Computed values

| Formula | Space group | Case | Method | Remark | Result | observed |
|---|---|---|---|---|---|---|
| Co₄Al₅Si (cobalt aluminum silicide) | P1̄ | Ga-on-Co substitution (Ga_{Co}) (12-fold site), 1 in every 12 substituted | HSE06 | - | density of states within about 0.4 eV of the Fermi level 0.340 states/eV per atom | - |
| Cs₂OsO₄ (cesium osmium oxide) | I4̄2m | - | PBEsol | - | elastic constant C44 1.82 GPa; highest zone-centre vibration of the computed cell 876.5 cm⁻¹; Poisson's ratio (Hill average) 0.410; longitudinal speed of sound in a polycrystal 2.058 km/s; transverse speed of sound in a polycrystal 0.804 km/s; elastic Debye temperature 89.53 K | - |
| Zr₃Ti₃GaSb₂ (zirconium titanium gallium antimonide) | P6̄2m | - | rSCAN | doubtful: the cell isn't fully relaxed | calculated band gap 0.0 eV | - |
| Ta₃Pd₂ intermetallic | I4/mmm | neutral Ta-site vacancy (V_{Ta}) (next to 5 Pd and 9 Ta), 25-site supercell | PBEsol | - | density of states within about 0.4 eV of the Fermi level 0.786 states/eV per atom | - |
| Co₇Cu intermetallic | Fm3̄m | - | r²SCAN+rVV10 | - | density of states within about 0.4 eV of the Fermi level 0.887 states/eV per atom; spin polarisation near the Fermi level -70.91 %; largest spin moment on one atom 1.917 μB | - |
| MnIr₂Co intermetallic | P4/mmm | - | r²SCAN | doubtful | lattice constant a 3.869 Å; lattice constant c 3.553 Å | - |
| Mg₂SeI₂ | - | neutral Mg-site vacancy (V_{Mg}) in a sheet, 35-site supercell | PBEsol | - | work function 6.2 eV | - |
| Mg2AuAg | Fm-3m | (110) surface, 18.5 Å film | HSE06 | doubtful: it includes the strain energy of another functional's geometry | surface energy 0.9 J/m² | - |
| SrGa2S4 | I422 | - | HSE12 | - | calculated band gap 4.3 eV | SrGa2S4 (orthorhombic, Fddd): band gap = 4.4 eV |
| TaH2 | Fm-3m | (111) surface, 15.6 Å film | LDA | - | work function 4.4 eV | - |
| AgSCO₃F₃ | R3̄ | 2D form, layer number N = 1 | r²SCAN+D3(BJ) | - | mean distance to the nearest neighbour 1.517 Å; height between the outermost atoms 8.546 Å; lattice constant a 5.127 Å | - |
| TiIr2RhAl4 | R-3m | (11-20) surface, 10.7 Å film | LDA | not the ground state | work function 4.6 eV | - |
| Cs₂Li₃At₅ (010) surface | C2/m | d_slab = 7.2 Å | PBEsol | - | ionization energy 5.1 eV | - |
| Zr₃GaO (zirconium gallium oxide) | Cmcm | (100) surface plane, d_slab = 3.5 Å | PBEsol | - | surface energy 1.9 J/m² | - |
| TaNbMo₂ intermetallic | P4/mmm | (110) surface plane, d_slab = 4.5 Å | r²SCAN | - | mean distance to the nearest neighbour 2.643 Å; distance between the film's outermost nuclei 2.144 Å; shortest distance between two atoms 2.637 Å | - |
| Mg₂In₃ intermetallic | R3̄m | (0001) surface plane, d_slab = 12.2 Å | EV93 | - | calculated band gap 0.0 eV | - |
| PtCu intermetallic | I4₁/amd | (001) surface plane, d_slab = 9.5 Å | r²SCAN+SOC | - | density of states within about 0.2 eV of the Fermi level 1.114 states/eV per atom | - |
| Cu₂InSn intermetallic | Pmmn | (100) surface plane, d_slab = 4.1 Å | LDA | - | calculated band gap 0.0 eV | - |
| ZrMoSeTe₃ | P3m1 | neutral antisite Zr on the Mo sublattice (Zr_{Mo}), 24-site supercell | TM | - | density of states within about 0.4 eV of the Fermi level 0.625 states/eV per atom | - |
| Sr₄PbO₅ (strontium lead oxide) | I4 | Sb-on-Pb substitution (Sb_{Pb}), 1 in every 4 substituted | r²SCAN | - | lattice constant a 8.169 Å; lattice constant c 5.211 Å; mean distance from the doped site to its nearest neighbour 1.993 Å; change in volume per atom 0.325 % | - |
| Al₄Ti₃C₆ (aluminum titanium carbide) | R3̄m | Zr-on-Ti substitution (Zr_{Ti}) (site 2 of 2), 1 in every 12 substituted | PBEsol | - | density of states within about 0.4 eV of the Fermi level 0.174 states/eV per atom | - |
| NiC₄N₂H₈O₄ | C2/m | 2D form, layer number N = 1 | PBEsol | - | calculated band gap 1.1 eV | - |
| MgZn₅O₆ (magnesium zinc oxide) | P2 | neutral Zn-site vacancy (V_{Zn}) (site 3 of 3), pure-element reservoirs, 24-atom supercell | SevenNet-l3i5 (machine-learned potential) | - | formation energy 5.5 eV | - |
| MnPt₇Ge₂ (manganese platinum germanide) | I4/mmm | (100) surface plane, d_slab = 7.9 Å | r²SCAN | - | magnetic moment 0.4 μB per atom | - |